trigonal Ca(OH)2(0001) deposited on cubic TiN(100) by r2SCAN+rVV10 (remark: an idealized interface; this method failed its lab check) => relaxed-ion interfacial 1/C -3.7 m²/F, ΔEOT (relaxed ions) -1.3 angstrom
Na(110) on NaF(001) (rock salt structure) by r2SCAN+rVV10 => equilibrium interface separation deq 2.67 angstrom
Ima2 Sr2In2O5(100) on Pm-3m RbMnF3(100) by r2SCAN+rVV10 with HSE06 band edges => Ev(film) - Ev(substrate) 1.89 eV, Ec(film) - Ec(substrate) -1.30 eV
hexagonal Y5Ge3(10-10) deposited on hexagonal MoTe2(0001) by r2SCAN+rVV10 => shortest film–substrate distance 3.03 angstrom, potential step due to the interface dipole -1.26 eV
1L α-In2Se3 (octahedral In down) in contact with HfTe2 by r2SCAN+rVV10 with HSE06 band edges (remark: this method failed a lab check: a barrier's change between two contacts, against spectra) => Schottky barrier Φn -0.133 eV, Schottky barrier Φp 1.671 eV
P-6m2 NbN(10-10) on Pmc21 AlInN2(010) [wurtzite (10-10)] by r2SCAN+rVV10 with HSE06 band edges (remark: this method failed a lab check: a barrier's change between two metals on one substrate) => Schottky barrier Φn 0.04 eV, Schottky barrier Φp 2.48 eV
V3Pt/AlAs(001) contact by DFT-r2SCAN => γ_int 1.13 J m-2
ZrB12 on GaN(000-1) by DFT-r2SCAN => γ_int 0.50 J m-2
amorphous SixTi1−xO2 (x = 0.7)/InP by dielectric-dependent PBE0 (remark: a learned potential made the glass; this method failed its lab check) => calculated dielectric film band gap (Eg) 7.212 eV
WSi2(110) with an Ir(111) overlayer by r2SCAN+rVV10 => equilibrium interface separation deq 2.01 angstrom
tetragonal TlInTe2(110)/orthorhombic CaH2(001) heterostructure by r2SCAN+rVV10 with HSE06 band edges => Ev(film) - Ev(substrate) 1.24 eV, Ec(film) - Ec(substrate) -1.98 eV
rhombohedral InSe(0001) deposited on rhombohedral Bi2Se3(0001) by r2SCAN+rVV10 => work of interfacial separation 0.27 J m-2, shortest film–substrate distance 3.74 angstrom, potential step due to the interface dipole 0.00 eV
cubic NbIr3(110) deposited on cubic Gd2O3(110) by r2SCAN+rVV10 => shortest film–substrate distance 1.94 angstrom, potential step due to the interface dipole 2.06 eV
tetragonal CdZnTe2(001) [zincblende (100)]/cubic InAs(100) heterostructure, lattice match 3 by r2SCAN+rVV10 (remark: not checked against measurements) => Ev(film) - Ev(substrate) 0.20 eV, Ec(film) - Ec(substrate) 1.29 eV
Pnnm FeP2(101) on Pnma Sb2Se3(100) by r2SCAN+rVV10 with HSE06 band edges => Ev(film) - Ev(substrate) 0.16 eV, Ec(film) - Ec(substrate) 0.43 eV
KTaxNb1−xO3 (x = 0.5)/YxBi1−xScO3 (x = 0.5) heterojunction, pseudomorphic on KTa0.5Nb0.5O3(001) by a dielectric-dependent hybrid + spin-orbit coupling => Ev(first layer) - Ev(second layer) -0.806 eV, calculated Eg(first layer) 3.288 eV, calculated Eg(second layer) 4.199 eV